First-principles data

Formula, System, Theory, Remark, Thermodynamic threshold (T = 0 K) [eV]
gas-phase dissociative electron attachment e⁻ + SeMe(iPr) → Se(iPr)⁻ + CH3, -, PBE0-D3(BJ)//ωB97X-D3(BJ), not checked against measurements, 0.84
gas-phase dissociative electron attachment e⁻ + SnH2Me → SnH2⁻ + CH3, -, ωB97M-V//ωB97X-D3(BJ), not checked against measurements, 0.59
the gas-phase dissociative ionization e⁻ + VO(OMe)2 → V(OMe)2⁺ + O + 2 e⁻, -, B2GP-PLYP-D3(BJ)//ωB97X-D3(BJ), not checked against measurements, 13.29
gas-phase DEA reaction CrO2F + e⁻ → CrO2 + F⁻, -, CCSD(T)//ωB97X-D3(BJ), not checked against measurements; some of this molecule's thresholds have a large triples correction; spin-contaminated, 1.69
the gas-phase dissociative ionization e⁻ + ZrClBr3 → ZrBr3⁺ + Cl + 2 e⁻, -, ωB97M-V//ωB97X-D3(BJ), not checked against measurements, 12.58
gas-phase DEA reaction Nb(SiH3)F4 + e⁻ → Nb(SiH3)F3 + F⁻, -, r²SCAN-D4//ωB97X-D3(BJ), not checked against measurements, 2.13
dissociative ionization of gas-phase IF4 by electron impact to give IF3⁺ + F + 2e⁻, -, ωB97M-V//ωB97X-D3(BJ), not checked against measurements, 12.92
gas-phase dissociative ionization e⁻ + Mo(EtCp)2H → Mo(EtCp)2 + H⁺ + 2 e⁻, -, r²SCAN-D4//ωB97X-D3(BJ), not checked against measurements, 16.27
gas-phase dissociative electron attachment e⁻ + BMe(NEtMe) → B(NEtMe) + CH3⁻, -, CCSD(T)//ωB97X-D3(BJ), not checked against measurements, 2.76
gas-phase ion-pair dissociation e⁻ + SiH2 → SiH⁺ + H⁻ + e⁻, -, CCSD(T)//ωB97X-D3(BJ), not checked against measurements, 10.44
gas-phase dissociative electron attachment e⁻ + pyrazole → C3H3N2⁻ (SMILES C1=C[N]N=C1) + H, -, PBE0-D3(BJ)//ωB97X-D3(BJ), not checked against measurements, 1.77
the gas-phase dissociative electron attachment e⁻ + Co(C2H4) → Co⁻ + C2H4, -, CCSD(T)//ωB97X-D3(BJ), not checked against measurements; a ground state's spin is unsure, -0.07
gas-phase dissociative electron attachment e⁻ + ZnH(iPr) → Zn(iPr) + H⁻, -, PBE0-D3(BJ)//ωB97X-D3(BJ), not checked against measurements, 2.50
gas-phase dissociative electron attachment e⁻ + IrMeCl → IrMe + Cl⁻, -, r²SCAN-D4//ωB97X-D3(BJ), not checked against measurements; a ground state's spin is unsure, -0.11
TaO2⁻ formation by electron attachment to gas-phase TaO2Cl with loss of a neutral chlorine atom, -, ωB97M-V//ωB97X-D3(BJ), not checked against measurements, 2.35
the gas-phase dissociative electron attachment e⁻ + InMe(tBu) → InMe + tBu⁻, -, PBE0-D3(BJ)//ωB97X-D3(BJ), not checked against measurements, 0.85
gas-phase ion-pair formation e⁻ + AlMe2(SiCl3) → AlMe(SiCl3)⁺ + CH3⁻ + e⁻, -, B2GP-PLYP-D3(BJ)//ωB97X-D3(BJ), not checked against measurements, 10.04
the gas-phase dissociative electron attachment e⁻ + C2N2 → CN⁻ + CN, parent molecule: cyanogen, PBE0-D3(BJ)//ωB97X-D3(BJ), not checked against measurements, 2.35
the gas-phase ion-pair formation e⁻ + nPrNH2 → C2H5⁻ + CH2NH2⁺ + e⁻, parent molecule: propylamine, PBE0-D3(BJ)//ωB97X-D3(BJ), not checked against measurements, 10.05
gas-phase dissociative ionization e⁻ + SnF4(OMe2) → SnF4 + Me2O⁺ + 2 e⁻, -, B2GP-PLYP-D3(BJ)//ωB97X-D3(BJ), not checked against measurements, 10.76
the gas-phase dissociative electron attachment e⁻ + FeCp(OH) → FeCp⁻ + OH, -, PBE0-D3(BJ)//ωB97X-D3(BJ), not checked against measurements, 3.73
gas-phase dissociative electron attachment e⁻ + Ta(NtBu)F2 → TaF2⁻ + NtBu, -, B2GP-PLYP-D3(BJ)//ωB97X-D3(BJ), not checked against measurements; a ground state's spin is unsure, 4.87
gas-phase dissociative electron attachment e⁻ + IrCp(CNMe) → Ir(CNMe) + Cp⁻, CNMe: methyl isocyanide, B2GP-PLYP-D3(BJ)//ωB97X-D3(BJ), not checked against measurements; a ground state's spin is unsure, 1.38
the gas-phase dissociative electron attachment e⁻ + InH(OMe) → In(OMe) + H⁻, -, CCSD(T)//ωB97X-D3(BJ), not checked against measurements, 0.09
gas-phase dissociative electron attachment e⁻ + Si(vinyl)F3 → SiF3⁻ + C2H3, -, CCSD(T)//ωB97X-D3(BJ), not checked against measurements, 2.26
"dissociative (e,2e) ionization of gas-phase Ta(NH2)2 to NH2⁺ and neutral Ta(NH2)", -, CCSD(T)//ωB97X-D3(BJ), not checked against measurements, 15.50
gas-phase dissociative electron attachment e⁻ + GaMe(Me-amd) → Ga(Me-amd)⁻ (rearranged) + CH3, "Me-amd: N,N'-dimethylacetamidinato", ωB97M-V//ωB97X-D3(BJ), not checked against measurements, 1.51
gas-phase ion-pair formation e⁻ + GeHMe → GeMe⁺ + H⁻ + e⁻, -, r²SCAN-D4//ωB97X-D3(BJ), not checked against measurements, 9.27
gas-phase dissociative electron attachment e⁻ + AsHMe → AsH + CH3⁻, -, CCSD(T)//ωB97X-D3(BJ), not checked against measurements, 2.37
gas-phase dissociative electron attachment e⁻ + AlMeBr2 → AlBr2 + CH3⁻, -, r²SCAN-D4//ωB97X-D3(BJ), not checked against measurements, 3.34
gas-phase dissociative electron attachment e⁻ + SiCl3(NHMe) → SiCl3 + NHMe⁻, -, CCSD(T)//ωB97X-D3(BJ), not checked against measurements, 4.07
dissociative electron attachment to gas-phase AlF(OH)2 forming OH⁻ and AlF(OH), -, CCSD(T)//ωB97X-D3(BJ), not checked against measurements, 3.75